First-principles data

1. a-InGaZnO4 with 6.9 OH/nm², reaction O-H* + O-GaMe2* → (O)2GaMe* + CH4 (later ligand exchange; following O-H* + GaMe3 → O-GaMe2* + CH4; the grafted Ga is bonded to two O of the surface), 1.16 nm² simulation cell: r2SCAN+rVV10 (remark: one patch of a glass that a learned potential made; other bonds change too) Ga-O bond length of the newly formed bond in the product 1.82 angstrom
2. a-SiO2 with 4.1 OH/nm², reaction O-H* + (O)2GaEt* → (O)3Ga* + C2H6 (later ligand exchange; following O-H* + GaEt3 → O-GaEt2* + C2H6 and then O-H* + O-GaEt2* → (O)2GaEt* + C2H6; the grafted Ga is bonded to two O of the surface), 1.45 nm² simulation cell: r2SCAN+rVV10 (remark: may be largely strain; one patch of a glass that a learned potential made) Ga-O bond length of the newly formed bond in the product 1.79 angstrom
3. hydroxylated β-Ga2O3(010) with 5.8 terminal and 5.8 bridging OH/nm², reaction OH* + CF3COOH → O2CCF3* + H2O (surface group's replacement), 1.37 nm² simulation cell: r2SCAN+rVV10 Ga-O bond length of the newly formed bond in the product 2.19 angstrom